DFT results

Formula & System & Method & Remark & Initial-state contribution to the O 1s binding energy shift from the average over O atoms in the defect-free film [eV] & Initial-state O 1s core-level binding energy shift relative to the same atom in the defect-free structure [eV] \\
\hline
a-InGaZnO4 model prepared by cooling at 3 K/ps & O atom (bonded to 2 Ga and 1 Zn; 3.04 Å from the defect) at an O vacancy holding one H (charge +1; as H on metal; the missing O was bonded to 1 Ga and 3 Zn; nearest metals Ga at 1.8 Å, Zn at 1.9 Å, Zn at 2.9 Å, Zn at 3.1 Å and Ga at 3.3 Å) & DFT (r2SCAN) & not checked against measurements; a learned potential made the glass; includes a lasting rearrangement of the glass; without the cell's charged background, about 0.2 eV higher per unit of positive charge; with the core hole its sign may differ & -0.37 & 0.02 \\